Q: What does r2SCAN+rVV10 give for CdBiSb (space group P3m1)?
A: The formation energy from the elements is 0.07 eV/atom.

Q: What does r2SCAN+rVV10 give for RbTlS (space group Pnma)?
A: The formation energy from the elements is -0.89 eV/atom.

Task: estimate the r²SCAN result for PbBiO2I (space group Cmcm).
Answer: formation energy from the elements -1.22 eV/atom

Q: What does r²SCAN give for LaPd2Ag (space group R-3m)?
A: The formation energy from the elements is -0.57 eV/atom.

Q: What does r²SCAN give for La5Y4Mg (space group P4/mmm)?
A: The formation energy from the elements is -0.01 eV/atom.

Q: What does r2SCAN+rVV10 give for Cs2KAlAs2 (space group Ibam)?
A: The formation energy from the elements is -0.70 eV/atom.

Q: What does r2SCAN+rVV10 give for RbLi2As (space group Pmmn)?
A: The formation energy from the elements is -0.70 eV/atom.

Task: estimate the r²SCAN result for La2Pt4SnSi3 (space group P-4m2).
Answer: formation energy from the elements -1.09 eV/atom

Q: What does r2SCAN+rVV10 give for C21H14O2S (space group P21)?
A: The formation energy from the elements is -0.05 eV/atom.

Q: What does r2SCAN+rVV10 give for Rb3NaAg2Bi2 (space group Pm)?
A: The formation energy from the elements is -0.35 eV/atom.

Q: What does r²SCAN give for La2Ni3Ga (space group Fmmm)?
A: The formation energy from the elements is -0.37 eV/atom.

Task: estimate the r²SCAN result for Sr2Au4Zn3In (space group P-4m2).
Answer: formation energy from the elements -0.57 eV/atom